{"compound": "Hf2TiIrO8(010) slab", "space_group": "Cmm2", "system": "film thickness 10.1 Å", "method": "DFT (PBEsol)", "net magnetization [μ_B/atom]": 0.08}
{"compound": "Sc4ZrAg5", "space_group": "P4/mmm", "method": "hybrid DFT (HSE06)", "theoretical bandgap [eV]": 0.00}
{"compound": "η-Mn3N2", "space_group": "I4/mmm", "system": "(101) surface, 10.9 Å film", "method": "DFT (PBEsol)", "remark": "not the ground state; doubtful: the cells may be in different spin or electronic states, so their differences needn't come from the stated change", "electronic DOS in a window of about ±0.2 eV centered on the Fermi energy [states/eV per atom]": 0.838, "near-EF spin polarization [%]": 11.92, "max. atomic spin moment ms [Bohr magnetons]": 2.173}
{"compound": "MgAg2GeSe4", "space_group": "I-4", "method": "hybrid DFT (HSE06)", "effective mass of electrons [m0]": 0.15}
{"compound": "In3Te2", "system": "(11-20) film, about 9 Å thick", "method": "DFT (r2SCAN)", "electronic DOS in a window of about ±0.2 eV centered on the Fermi energy [states/eV per atom]": 0.338}
{"compound": "Mg7Sc7P2Se12", "space_group": "R3", "system": "closely spaced impurity pair", "method": "hybrid DFT (HSE06)", "remark": "doubtful: it includes the strain energy of another functional's geometry", "pair interaction energy (negative = attractive) [eV]": -0.023}
{"compound": "NbCo2B2", "space_group": "Cmc21", "method": "SevenNet-l3i5 (machine-learned potential)", "ΔHf [eV atom⁻¹]": -0.56}
{"compound": "In6GaSb7", "space_group": "C2/m", "system": "Hg(In) defect (site 1 of 3), 1/18 substitution", "method": "DFT (PBEsol)", "ΔE_sub [eV]": 0.21}